Calculated properties

Calculations on Be4Na4AsP3 (I4mm) (under 9 GPa) with evGW@r²SCAN yield a calculated smallest direct gap of 2.734 eV.

In experiments on TiO2 (anatase, I41/amd), the smallest direct gap is 3.5 eV. With HSE06 hybrid DFT, we obtain for TiO2 (Ibam) a calculated smallest direct gap of 5.122 eV.